Task: estimate the r2SCAN result for ordered Ta0.5Nb0.5As0.5P0.5 (Pmm2) (-3% biaxial strain in the (001) plane, other dimensions held).
Answer: density of states within about 0.2 eV of the Fermi level 0.106 states/eV per atom, energy relative to the unstrained cell 48.80 meV/atom and mean in-plane stress, positive in tension -16.70 GPa

Q: What does HSE06 give for HfNb2AlC4 (Pmmm)?
A: The density of states within about 0.2 eV of the Fermi level is 0.192 states/eV per atom.

Q: What does PBEsol+SOC give for VFeCoGa (F-43m) (-1.6% biaxial strain in the (001) plane)?
A: The density of states within about 0.2 eV of the Fermi level is 0.818 states/eV per atom, the largest spin moment on one atom is 0.528 μB and the largest orbital moment on one atom, in size is 0.002 μB.

Q: What does HISS give for Zr2PtPd (Cmmm) (on the lattice of Ti2PtPd)?
A: The density of states within about 0.2 eV of the Fermi level is 0.611 states/eV per atom and the mean Fermi velocity is 6.638 10⁵ m/s.

Q: What does r2SCAN+SOC give for Mo2GaC (R3m)?
A: The density of states within about 0.2 eV of the Fermi level is 0.485 states/eV per atom and the mean Fermi velocity is 4.745 10⁵ m/s.

Task: estimate the r2SCAN+SOC result for Zr3NbN4 (I4/mmm).
Answer: density of states within about 0.2 eV of the Fermi level 0.381 states/eV per atom

Task: estimate the HSE12s result for Zr2Ge (P4/nmm).
Answer: density of states within about 0.2 eV of the Fermi level 0.562 states/eV per atom

Task: estimate the vdW-DF3-opt1 result for Mg2ScZrAu2Ag2 (P-4m2).
Answer: density of states within about 0.2 eV of the Fermi level 0.609 states/eV per atom